Calculated properties

RuCu3Al5 [I-4m2] (-2.4% uniaxial strain along [100]) was studied in DFT (LDA), where its DOS within ~0.2 eV of E_F equals 0.461 states/eV per atom.